{"compound": "amorphous InGaZnO4 with a low mass density of 5.24 g cm⁻³", "system": "In atom (bonded to 5 O; 2.74 Å from the defect) at interstitial H (charge -1; as a hydroxyl; nearest metals Ga at 2.5 Å, Ga at 2.7 Å, In at 2.7 Å, Ga at 3.3 Å and Zn at 3.3 Å)", "method": "LAK on r2SCAN geometries", "remark": "such values missed their lab check, which had only other elements; a learned potential made the glass; metals trap two of the electrons, and in HSE06 such forms are almost never as stable as charge +1; includes a lasting rearrangement of the glass", "¹¹⁵In NMR quadrupolar coupling parameter C_Q [MHz]": 182}
{"compound": "amorphous In-Ga-Zn oxide (In:Ga:Zn = 3:1:2)", "system": "In atom (bonded to 6 O at 2.02 to 2.52 Å), defect-free, quenched sample 1", "method": "r2SCAN with semicore states", "remark": "such values missed their lab check, which had only other elements; a learned potential made the glass", "¹¹⁵In NMR quadrupolar coupling parameter C_Q [MHz]": -256}